Computed values

AgNi₃Fe₂O₄(BO₃)₂ (#10) by r²SCAN+U => mass density 5.40 g/cm³, decomposition energy ΔEd (compound minus competing phases) 47 meV/atom
CuAl₃O₆ (#8) by r2SCAN => calculated band gap 1.2 eV
Sr₂TiReO₆ (#124) by r2SCAN => magnetic moment per atom 0.0 μB per atom
GaAt₃ (#12) by r²SCAN+rVV10 => mass density 6.66 g/cm³